Simulation summary

formula  symmetry  system  functional  remark  result
Al1 Ga2 In2 Sb5  C222$_1$  +1% biaxial strain in the (001) plane  PBEsol  -  E$_{strained}$ − E$_{unstrained}$ 1.227 meV/atom; direction-averaged in-plane stress σ$_{ip}$ (positive for tension) 0.650 GPa
Mo1 N4 Ti2 Zr1  R3m  -1.5% biaxial strain in the (0001) plane  PBEsol  -  E$_{strained}$ − E$_{unstrained}$ 6.536 meV/atom; direction-averaged in-plane stress σ$_{ip}$ (positive for tension) -6.783 GPa
Ag1 Mg4 Pt2  R-3m  -2.4% biaxial strain in the (0001) plane  r2SCAN  doubtful  E$_{strained}$ − E$_{unstrained}$ 10.47 meV/atom
Cl8 Hg2 K2 Pd1  C2/m  +3% biaxial strain in the (100) plane  r2SCAN  -  E$_{strained}$ − E$_{unstrained}$ 2.939 meV/atom; direction-averaged in-plane stress σ$_{ip}$ (positive for tension) 0.689 GPa
Nb5 Te2  I4/mmm  +2% biaxial strain in the (001) plane, other dimensions held  r²SCAN+D3(BJ)  doubtful  E$_{strained}$ − E$_{unstrained}$ 12.70 meV/atom
Mg1 Pb3 Se6 Sn2  P3m1  -2% uniaxial strain along [11-20]  PBEsol  -  E$_{strained}$ − E$_{unstrained}$ 2.010 meV/atom; applied uniaxial stress (σ > 0 for tension) -1.203 GPa
epsilon-Au$_3$In  -  +2.25% biaxial strain in the (001) plane  MACE-MPA-0 (machine-learned potential)  -  E$_{strained}$ − E$_{unstrained}$ 3.708 meV/atom; direction-averaged in-plane stress σ$_{ip}$ (positive for tension) 1.339 GPa
F6 Ga1 H6 In1 N2  Cm  +2% biaxial strain in the (001) plane, other dimensions held  r2SCAN  -  E$_{strained}$ − E$_{unstrained}$ 1.485 meV/atom; direction-averaged in-plane stress σ$_{ip}$ (positive for tension) 1.863 GPa
Ge2TeSe  P4/mmm  -1% uniaxial strain along [110]  SCAN+rVV10  -  E$_{strained}$ − E$_{unstrained}$ 1.642 meV/atom; applied uniaxial stress (σ > 0 for tension) -1.855 GPa
S3 Se5 W4  Cm  +0.75% uniaxial strain along [010]  r²SCAN+D3(BJ)  -  E$_{strained}$ − E$_{unstrained}$ 0.672 meV/atom; applied uniaxial stress (σ > 0 for tension) 1.532 GPa
Al3 Fe1 Sc4  P4/mmm  +2.4% biaxial strain in the (001) plane  OFR2  doubtful  E$_{strained}$ − E$_{unstrained}$ 6.708 meV/atom
Cu4 P3 S4  P-1  -2.4% biaxial strain in the (001) plane, other dimensions held  PBEsol  -  E$_{strained}$ − E$_{unstrained}$ 8.962 meV/atom; direction-averaged in-plane stress σ$_{ip}$ (positive for tension) -3.350 GPa